Na2CrO4 [#121], (100) surface, 13.8 Å thick | optPBE-vdW (remark: doubtful: it includes the strain energy of another functional's geometry) | surface energy: 0.40 J/m²
Ti2Ni2AlBi [#122], (110) surface, 6.2 Å thick | HISS+SOC (remark: doubtful: it includes the strain energy of another functional's geometry) | surface energy: 1.91 J/m²
Nb2NiGe2 [#12], (100) surface, 12.8 Å thick | GGA-PBEsol | surface energy: 2.02 J/m²
ordered Zr0.5Ti0.5N [#12], (010) surface, 6.2 Å thick | GGA-PBEsol | surface energy: 2.87 J/m²
BaNi2Ge [#166], (11-20) surface, 4.1 Å thick | HSE06 hybrid DFT (remark: doubtful: it includes the strain energy of another functional's geometry) | surface energy: 0.96 J/m²
Pd3AuSb8 [#148], (0001) surface, 3.8 Å thick | PET-OMAD-S (machine-learned potential) | surface energy: 0.51 J/m²
Pt2Au [#139], (110) surface, 4.0 Å thick | BEEF-vdW (remark: doubtful: it includes the strain energy of another functional's geometry) | surface energy: 1.51 J/m²
SnSeTe [#12], (100) surface, 17.5 Å thick | HSE06 hybrid DFT (remark: doubtful: it includes the strain energy of another functional's geometry) | surface energy: -0.05 J/m²